{"compound": "In3 Mg3 Pd1 Rh2", "space_group": "P6̄2m", "system": "point defect Ag_Rh, 1 of 6 replaced", "method": "r²SCAN+rVV10", "substitutional energy [eV]": 0.9}
{"compound": "Ba1 Ge2 Mg2", "system": "(100) thin film, around 9 Å in thickness", "method": "optB86b-vdW", "electronic DOS in a window of about ±0.2 eV centered on the Fermi energy [states/eV per atom]": 0.318}
{"compound": "Pt6 Ta1 V1", "space_group": "P4/mmm", "system": "point defect Hf_V, 1 of 4 replaced", "method": "GGA-PBEsol", "substitutional energy [eV]": -2.4}
{"compound": "Ba4 Mg3", "space_group": "I4/mmm", "system": "(101) facet, 4.2 Å slab", "method": "r²SCAN", "electronic DOS in a window of about ±0.2 eV centered on the Fermi energy [states/eV per atom]": 1.592}
{"compound": "Ge6 Mo2 W1", "space_group": "Immm", "system": "(010) facet, 16.4 Å slab", "method": "HSE06", "E_vac − EF [eV]": 4.5}
{"compound": "fluorite-type PtSn₂", "space_group": "Fm3̄m", "method": "r²SCAN", "electronic DOS in a window of about ±0.2 eV centered on the Fermi energy [states/eV per atom]": 0.317, "average electron speed at the Fermi level [10⁵ m/s]": 9.340}
{"compound": "As1 F1 O1", "space_group": "P2₁", "system": "point defect Va_As⁰, 36-atom cell, chemical potentials of the pure elements", "method": "MS-PBEl", "remark": "doubtful: it includes the strain energy of another functional's geometry", "formation enthalpy [eV]": 5.1}
{"compound": "Al5 Fe1", "space_group": "Pmma", "system": "(001) facet, 6.9 Å slab", "method": "r²SCAN", "E_surf [J/m2]": 1.3}
{"compound": "Zr2TiSe3Te3", "space_group": "Cm", "system": "sheet, 2 layers", "method": "r²SCAN+D3(BJ)+SOC", "calculated electronic band gap [eV]": 0.0}
{"compound": "Rh1 Si2 Y2", "space_group": "P4/mbm", "system": "(100) facet, 9.7 Å slab", "method": "N12", "electronic DOS in a window of about ±0.2 eV centered on the Fermi energy [states/eV per atom]": 0.750}
{"compound": "In1 P1 Se1 Zn1", "space_group": "R3m", "method": "PET-MAD-S 1.6 (machine-learned potential)", "atomic volume [Å3/atom]": 24}
{"compound": "Ca2CdBi2", "space_group": "Cmc21", "system": "(100) surface, 9.5 Å film", "method": "MACE-MPA-0 (machine-learned potential)", "E_surf [J/m2]": 0.6}
{"compound": "Pd2 Pt1 Sn3 Y3", "space_group": "P31m", "method": "GGA-PBEsol", "electronic DOS in a window of about ±0.4 eV centered on the Fermi energy [states/eV per atom]": 0.379}
{"compound": "Cd6 Se5 Te1", "space_group": "Pmm2", "system": "point defect Oᵢ⁰, 24-atom cell, chemical potentials of the pure elements", "method": "HSE06", "remark": "doubtful: it includes the strain energy of another functional's geometry", "formation enthalpy [eV]": 0.2}
{"compound": "Co1 Se2 Zr6", "space_group": "P31m", "system": "point defect Va_Se⁰, 27-atom cell, chemical potentials of the pure elements", "method": "GGA-PBEsol", "formation enthalpy [eV]": 4.7}
{"compound": "RbNaPtAs2", "space_group": "C2/c", "system": "neutral As interstitial, 30-atom cell, from the pure elements", "method": "MACE-MPA-0 (machine-learned potential)", "formation enthalpy [eV]": 0.6}
{"compound": "Au1 Hf1", "space_group": "Pmma", "method": "HSE06", "remark": "doubtful: it relaxed to a cell whose proportions differ from the given one's by over 8%", "atomic volume [Å3/atom]": 19}
{"compound": "YWO4", "space_group": "Cmmm", "method": "r²SCAN", "lattice parameter a [Å]": 6.800, "b-axis length [Å]": 6.941, "unit cell dimension c [Å]": 3.299}
{"compound": "Ni2 V1 Zn3", "space_group": "P4/mmm", "method": "HISS", "electronic DOS in a window of about ±0.4 eV centered on the Fermi energy [states/eV per atom]": 0.369}
{"compound": "Hf1 Ni1 Pt2", "space_group": "P4/mmm", "system": "point defect Sc_Hf, 1 of 8 replaced", "method": "SOGGA", "remark": "doubtful: it includes the strain energy of another functional's geometry", "substitutional energy [eV]": -0.2}
{"compound": "Au2 Ni4 Si7", "system": "(001) thin film, around 8 Å in thickness", "method": "LDA", "electronic DOS in a window of about ±0.2 eV centered on the Fermi energy [states/eV per atom]": 0.465}
{"compound": "BaZnCl4", "space_group": "Pbcn", "method": "GGA-PBEsol", "formation energy [eV per atom]": -1.9}
{"compound": "Cd2 Se3 Zn1", "space_group": "P3m1", "system": "(112̄0) facet, 4.2 Å slab", "method": "HISS", "EA [eV]": 3.4}
{"compound": "Ga4 Li1 Mg1 Rh8 Zn2", "space_group": "I4/mmm", "method": "PET-OMAD-S (machine-learned potential)", "formation energy [eV per atom]": -0.6}
{"compound": "Cs2 Hg2 K1 Rb1 Te2", "space_group": "P4₂22", "method": "r²SCAN+D3(BJ)", "remark": "doubtful: it includes the strain energy of another functional's geometry", "formation energy [eV per atom]": -0.9}
{"compound": "Ru3GaAl2", "space_group": "Cmmm", "system": "neutral Ga vacancy, 24-atom cell", "method": "vdW-DF-C09", "electronic DOS in a window of about ±0.4 eV centered on the Fermi energy [states/eV per atom]": 0.937}
{"compound": "Al3 Hf3 Ni2 Pd1", "space_group": "P6̄2m", "system": "(101̄0) facet, 18.0 Å slab", "method": "r²SCAN+rVV10", "remark": "doubtful: it includes the strain energy of another functional's geometry", "E_surf [J/m2]": 2.6}
{"compound": "Bi1 Ir1 Se1", "space_group": "P2₁/c", "method": "BEEF-vdW", "electronic DOS in a window of about ±0.4 eV centered on the Fermi energy [states/eV per atom]": 0.180}
{"compound": "Ti8FeCo7", "space_group": "Fd-3m", "system": "far pair", "method": "GGA-PBEsol", "electronic DOS in a window of about ±0.4 eV centered on the Fermi energy [states/eV per atom]": 1.020, "spin polarisation of the electronic states near the Fermi level [%]": 17.44, "net spin magnetization integrated over the cell [μ_B]": 11.12, "highest spin moment of any atom [μ_B]": 0.894, "E(pair) − E(isolated defects) [eV]": 0.022}
{"compound": "Ba1 Bi1 O6 Rh1", "space_group": "P312", "system": "(112̄0) facet, 8.1 Å slab", "method": "r²SCAN", "remark": "doubtful: it includes the strain energy of another functional's geometry", "E_surf [J/m2]": 0.7}
{"compound": "Ga1 Hf2 N1", "space_group": "R3̄m", "method": "PET-MAD-S 1.6 (machine-learned potential)", "formation energy [eV per atom]": -1.2}
{"compound": "Ca1 F1 O1", "space_group": "C2/m", "system": "point defect P_O, 1 of 8 replaced", "method": "r²SCAN", "substitutional energy [eV]": 3.6}